La on Hf's site near the interface of monoclinic HfO2(001) on amorphous SiO2, 0.9 Å into the monoclinic HfO2 from interface 2, at a site bonded to 7 O
functional: r2SCAN
remark: one site in one model; a metastable level in HSE06; involves a charge at which the stack's own anions bond to each other; the same calculation in HSE06 missed its lab check
Et − EV (+1/0, m-HfO2): 0.56 eV